Calculated properties

r2SCAN+rVV10 predicts that SiH3 adsorbed on H-terminated Si(100)-(2×1) with one H per dimer atom (coverage 0.85 × 10¹⁴ cm⁻², molecular state) (remark: a bond of the surface opens) has a surface distortion energy of 2.38 eV, an adsorbate strain energy (distortion/interaction analysis) of 0.02 eV, an interaction energy of the deformed adsorbate and surface of -3.16 eV, a dispersion component of the adsorption energy from the nonlocal correlation functional of -0.16 eV, a ZPE change on adsorption of 0.10 eV and a highest adsorbate harmonic frequency of 2197 cm-1. r2SCAN on r2SCAN+rVV10 geometries gives a C atom (in C13H17HfO; bonded to 3 H and C; C-C 1.49 Å) of reacted Hf(MeCp)2Me(OMe) (split into C13H17HfO (on Ru) and CH3 (on Ru)) on adsorbate-free Ru (0001) facet (adsorbate coverage of 0.63 per nm²) (remark: other products may be lower) an initial-state Bader charge of C (no core hole) of 0.06 e, a Q_Bader of C (final state, incl. core-hole charge) of -1.13 e and a Bader electrons gained by the adsorbate upon core-hole creation (overestimates the charge transfer) of 0.54. transition-state theory on r2SCAN+rVV10 gives the reaction O-[C3H9Si]* + Zr(NMe2)4 → O-Zr(NMe2)3* + [C3H9Si]NMe2 (Zr(NMe2)4 = tetrakis(dimethylamido)zirconium) at a full inhibitor layer of (dimethylamino)trimethylsilane (bound by SiMe3(NMe2) + H* → SiC3H9* + C2H7N; 2.8 per nm²), less one molecule per cell, on amorphous SiO2 with 4.1 OH per nm² (1.45 nm² cell, gas at 10 Pa) (remark: not checked against measurements; one patch of a glass that a learned potential made; the slab has a lower form; with estimated vibrations) a log10 of net reaction events per site per second at 150 °C, disregarding competing reactions of -23.4, a log10 of net reaction events per site per second at 250 °C, disregarding competing reactions of -19.9 and a log10 of net reaction events per site per second at 350 °C, disregarding competing reactions of -17.5. PBEsol on HSE06 geometries predicts that an oxygen divacancy (V_{O}–V_{O}) in α-Al2O3 (space group R-3c) (charge -1, spin 1/2, about Ci symmetry, nucleus: Al with 3 O at 1.88 to 2.06 Å, with the most spin, mean of 2 alike) has a ²⁷Al quadrupolar coupling constant of -12.9 MHz and a spin density integrated over the atom's Voronoi cell of 0.179 electrons. r2SCAN+rVV10 gives the reaction [C6H5N]H* + Hf(NEtMe)4 → [C6H5N]Hf(NEtMe)3* + HNEtMe (Hf(NEtMe)4 = tetrakis(ethylmethylamido)hafnium) at a full inhibitor layer of aniline (bound by aniline + OH* → C6H6N* + H2O; 4.2 per nm²), less one molecule per cell, on a-HfO2 with a surface OH coverage of 6.7 per nm² (1.19 nm² supercell) (remark: one patch of a glass that a learned potential made) a TS H···N distance, shorter reacting contact of 1.20 angstrom, a TS H···N distance, longer reacting contact of 1.42 angstrom, a TS Hf···N distance, shorter reacting contact of 2.19 angstrom and a TS Hf···N distance, longer reacting contact of 3.98 angstrom. GGA-PBEsol gives the band of the wag of NH2 bonded to Al (mixed with the torsion of NH2 bonded to Al; 5 modes per cell) at the reacting site before the step N-H* + MoO2Cl2 → N-MoO2Cl* + HCl on AlN(10-10), with one NH2 on each top Al and one H on each top N (0.9 nm² cell) (remark: less sure, as it couples to atoms that were held) a harmonic freq. (intensity-weighted avg.) of 631 cm-1. rev-vdW-DF2 with HSE06 band edges gives an interstitial Mg atom (Mg_{i}) in cubic BAs (using elemental reference phases for the atomic chemical potentials) (remark: a lower state may be missing; not checked against measurements) a defect formation energy with E_F halfway between the VBM and CBM of 4.61 eV and a thermodynamically stable charge state at E_F = E_VBM + E_g/2 of 2 e. PBEsol on HSE06 geometries gives Al on Ga's site next to interstitial F in InGaZnO4 (space group P2/m) (Ga and Zn ordered in rows, charge +2, spin 3/2, about C1 symmetry, nucleus: In with 6 O at 2.13 to 2.27 Å, 3.31 Å from the atom with the most spin) (remark: the sign means little, as η is near 1) a ¹¹⁵In nuclear quadrupole coupling constant of -140 MHz. ωB97M-V//ωB97X-D3(BJ) predicts that electron-impact dissociative attachment of FeF3 gas forming FeF2 and F⁻ (remark: not checked against measurements; unsure, as CCSD(T) disagrees) has a minimum energy thermochemically required for the reaction at 0 K of 0.03 eV. RPBE//rev-vdW-DF2 gives AlH on Al/Ni-terminated NiAl(110) (remark: the same calculation in rev-vdW-DF2 missed its lab check) a formation energy referenced to solid aluminum and H2 gas of -0.28 eV. rev-vdW-DF2 predicts that Si2H6 on Ni/Si-terminated NiSi(111) (remark: this method missed its lab check on binding energies; some starts fell apart, so it may be short-lived) has a G_ads (harmonic), 10 Pa, 200 °C of 0.76 eV, a G_ads (harmonic), 10 Pa, 300 °C of 1.02 eV and a G_ads (harmonic), 10 Pa, 400 °C of 1.27 eV. LAK on r2SCAN geometries predicts that an In atom (bonded to 6 O at 2.14 to 2.62 Å) in non-crystalline In-Zn oxide of metal composition In:Zn = 1:3 (melt-quench model no. 2, without defects) (remark: such values missed their lab check, which had only other elements; a learned potential made the glass) has an indium-115 quadrupolar coupling C_Q of 221 MHz. LAK ΔSCF on r2SCAN geometries gives an O atom (of a hydroxyl; neighbours In at 2.23 Å (which has 5 O), In at 2.26 Å (6 O), In at 2.31 Å (5 O); H at 0.995 Å; 1.0 Å from the defect) at interstitial H (charge +1; as a hydroxyl; nearest metals In at 2.6 Å, In at 2.6 Å, In at 2.7 Å, Ga at 2.8 Å and In at 3.0 Å) in amorphous 4:2:3 indium-gallium-zinc oxide (remark: a learned potential made the glass; without the cell's charged background, about 0.2 eV higher per unit of positive charge) an O 1s core-level binding energy shift relative to the O average in the defect-free film of 1.57 eV. HSE gives an interstitial Cu atom (Cu_{i}) in MgO (minimum-energy geometry along the jump path) (remark: not checked against measurements) a principal value of the isotropic elastic dipole tensor, P, for q = +1 and E_F = E_VBM (positive = expansive) of 21.4 eV. LAK ΔSCF on r2SCAN geometries predicts that an In atom (with a share of the trapped electrons; neighbours O at 2.16, 2.16, 2.21, 2.29 and 2.29 Å; nearest metal In at 2.96 Å; 1.89 Å from the defect) at an O vacancy (charge 0; the missing O was bonded to 2 In and 1 Ga; nearest metals In at 1.7 Å, In at 1.9 Å, Ga at 2.3 Å, In at 3.3 Å and In at 3.7 Å) in amorphous 3:1:2 indium-gallium-zinc oxide (remark: not checked against measurements; a learned potential made the glass; it may ionize in a larger cell) has an In 3d core-level binding energy shift relative to the In average in the defect-free film of -0.81 eV. r2SCAN+rVV10 gives an unsupported (011) nanosheet comprising 8 cationic layers of orthorhombic Pca21-Hf0.5Zr0.5O2 (polar axis: c, ordering: alternate Hf and Zr planes, adsorbate loading per face: 1 H2O per 37 Å²) (remark: not checked against measurements; it may have no barrier to the lower form; only metastable) a deviation of the cation interplanar spacing d_1,2 from its bulk value (planes indexed from the surface with positive polarization charge) of -18.6 %, a deviation of the cation interplanar spacing d_2,3 from its bulk value (planes indexed from the surface with positive polarization charge) of 11.0 %, a deviation of the cation interplanar spacing d_3,4 from its bulk value (planes indexed from the surface with positive polarization charge) of -3.8 %, a deviation of the cation interplanar spacing d_4,5 from its bulk value (planes indexed from the surface with positive polarization charge) of 6.1 %, a deviation of the cation interplanar spacing d_5,6 from its bulk value (planes indexed from the surface with positive polarization charge) of -5.8 % and a deviation of the cation interplanar spacing d_6,7 from its bulk value (planes indexed from the surface with positive polarization charge) of 7.8 %. HSE06-D3(BJ) on r2SCAN+rVV10 geometries gives one He atom on free-standing pristine monolayer InSe (bound by physisorption) a calculated band gap at Γ for a periodic sheet of 64 atoms of 2.51 eV. HSE06-D3(BJ)//r2SCAN+rVV10 gives the reaction [C4H11O3Si]* + Ru(tmm)(CO)3 → [C4H11O3Si]Ru(tmm)(CO)2* + CO (Ru(tmm)(CO)3 = tricarbonyl(trimethylenemethane)ruthenium) at a full inhibitor layer of butyltrihydroxysilane (bound by Si(nBu)(OH)3 + NH2* → SiC4H11O3* + NH3; 3.4 per nm²), less one molecule per cell, on amorphous Si3N4, surface groups: 4.3 NH2/nm² + 4.3 NH/nm² (1.16 nm² supercell) (remark: not checked against measurements; its edge-sharing tetrahedra may be unusually reactive; one patch of a glass that a learned potential made; the reference layer relaxed to a lower form; the slab has a lower form) an apparent barrier (transition state vs. separated reactants) of 1.25 eV, an activation energy from the adsorbed state of 1.95 eV, a reaction energy with the products still adsorbed, referenced to the separated reactants of 0.89 eV and a net reaction energy with reactants and products at infinite separation of 0.91 eV. LAK gives a Mo(110)/monoclinic HfO2(010)/Mo(110) heterostructure with 5.6 added O atoms per nm² and Nb replacing one Hf atom (interface #1, 3.2 Å from the electrode's outermost atomic layer, in the monoclinic phase of HfO2, CN = 7 (O), 9.4×10¹³/cm²) (remark: one site in one model; only its sign was checked against measurements) a ΔΦ_B,n (> 0 when the effective work function increases) of -0.15 eV. HSE gives Si-for-W substitution in a freestanding monolayer of WSi2N4 (remark: a charge is only barely stable; such values missed their lab check) a (+1/0) thermodynamic transition level above the valence band edge of 0.08 eV, a (+1/0) thermodynamic transition level below the conduction band edge of 2.56 eV and a vacuum-aligned ε(+1/0) of -5.40 eV. HISS + transition-state theory with a kT/h prefactor gives regular network Si-O bond near the interface of a-SiO2 with an a-HfO2 overlayer (1.3 Å into the amorphous SiO2 from interface 1, total charge 0, reaction: Si-O + H2O → Si-OH + H-O) (remark: one path at one site in one model; not checked against measurements) a log10 k_f (k_f in s⁻¹, ZPE-corrected) at 125 °C of -36.5, a log10 k_f (k_f in s⁻¹, ZPE-corrected) at 400 °C of -16.1, a base-10 logarithm of the reverse rate constant (s⁻¹) including zero-point energy at 125 °C of 0.2 and a base-10 logarithm of the reverse rate constant (s⁻¹) including zero-point energy at 400 °C of 5.6. r2SCAN+rVV10 gives Pca21-phase ZrO2 with silicon on 3.12% of its cation sites and charge-uncompensated vacancies on 3.12% of its O sites (all stresses relaxed to zero, one SQS model Zr31SiO62, homogeneous (not domain-wall) switching with polar and spacer layers swapped) a mean anion displacement relative to the cations of 0.517 angstrom and an effective anion charge averaged over the switching path of -2.01 e. r²SCAN gives Al interstitial in a-SiOCN with 11% H (in the 0 charge state, mean over the most stable site of each cell) (remark: not checked against measurements; the glass is a bond-switching model) an E_sol (ref. bulk Al) of 0.86 eV and a dissolution energy with respect to a free Al atom of -2.73 eV. transition-state theory on r2SCAN+rVV10 predicts that Cu adatom (single) on Cu(100), top layer Cu_3Zn in composition (remark: not checked against measurements; the added element's arrangement is assumed) has a k_hop per path along the easiest direction (T = 25 °C) of 220 s⁻¹, a k_hop per path along the easiest direction (T = 100 °C) of 25000 s⁻¹, a k_hop per path along the easiest direction (T = 250 °C) of 5.4e+06 s⁻¹ and a k_hop per path along the easiest direction (T = 400 °C) of 1.1e+08 s⁻¹. r²SCAN predicts that Ta-doped InGaZnO4 (R3m, 6.25% of In sites, 7.7×10²⁰ cm⁻³) (crystal with separate Ga and Zn layers, neutral dopants in a periodic supercell, undoped r2SCAN lattice parameters, without SOC) (remark: the same calculation in HSE06 missed its lab check; the Fermi level is uncertain) has a Fermi level relative to the valence band maximum of 3.089 eV and an optical band gap widening of 1.368 eV. r²SCAN gives tetragonal P42/nmc Hf0.5Zr0.5O2 with Ce substituting 6.25% of the cations (+1% biaxial strain relative to the polar phase's (111) plane, lowest-energy orientation for this phase, one Hf15Zr15Ce2O64 SQS cell) (remark: the same calculation in r2SCAN+rVV10 missed its lab check; the tetragonal cell is distorted, and is tetragonal only on average; functionals disagree widely; the atoms moved further after the cell was relaxed, which leaves some stress) a mean static relative permittivity at constant strain of 37.5, a strain-clamped static relative permittivity normal to the film, c axis at about 55° to the normal of 37.8, an ε_min^S (static, smallest principal value) of 20.1, an intermediate principal component of the static permittivity tensor (clamped) of 43.8 and a largest principal low-frequency dielectric constant, clamped (fixed strain) of 48.6. PBEsol + Landauer transport gives substitutional S (on Ti) at the (011) twin interface in Strukturbericht C54 TiSi2 (0.88 solute atoms per nm², with a the shortest axis and c the longest) (remark: the same calculation in r2SCAN missed its lab check on pure metals' clean boundaries; may not be converged) a change in specific resistance relative to the clean grain boundary of 0.335 fΩ m², a specific resistance of 1.12 fΩ m², a mean electron reflection probability of 40.6 % and a G/A (Landauer) of 0.3633 ×10¹⁵ S/m². RPBE predicts that interstitial Si (Si_{i}) in orthorhombic RhSi (space group Pnma) (remark: the same calculation in r2SCAN missed its lab check on diffusion in compounds; a lower path may exist) has a migration energy along a of 1.28 eV and a total activation enthalpy of diffusion along [100], ΔH_f + ΔH_m, at stoichiometry and 300 °C of 4.05 eV. binary-encounter-Bethe (BEB) theory on Hartree-Fock orbitals with an ωB97M-V threshold predicts that gaseous InMeEt (name: ethyl(methyl)indium) (remark: not checked against measurements) has a Maxwellian electron-impact ionization rate coefficient at T_e = 2 eV of 9.9e-16 m³/s, a Maxwellian electron-impact ionization rate coefficient at T_e = 3 eV of 5e-15 m³/s, a Maxwellian electron-impact ionization rate coefficient at T_e = 5 eV of 2.4e-14 m³/s and a Maxwellian electron-impact ionization rate coefficient at T_e = 10 eV of 1e-13 m³/s. DD-r2SCAN gives Tc on In's site in bixbyite In2O3 (space group Ia-3) (in its lowest form at each charge) (remark: not checked against measurements) a (+3/+2) thermodynamic transition level above the valence band edge of 0.93 eV, a rate of change with pressure of E_T − E_V for the (+3/+2) level of -28 meV/GPa and a pressure coefficient of the depth of the (+3/+2) charge transition level below the conduction band edge of 64 meV/GPa. r2SCAN+rVV10//rev-vdW-DF2 gives Br loss from Ta(NH2)Br3* to give Ta(NH2)Br2* and Br* on the N-terminated (10-11) facet of epsilon-TaN (remark: the same calculation in rev-vdW-DF2 missed its lab check; no saddle, as the path falls straight to the products; the top lies below the separated reactants or products) a maximum energy along the proposed reaction path, relative to the adsorbed reactant of -0.03 eV. DD-PBE0 predicts that a-In-Ga-Zn-O (In:Ga:Zn = 2:2:1) containing an H_i defect (site average) (remark: a learned potential made the glass; not checked against measurements; in r2SCAN it would probably ionise first at some sites) has a lowest E_m for one H jump from metal to metal, charge -1 of 0.67 eV.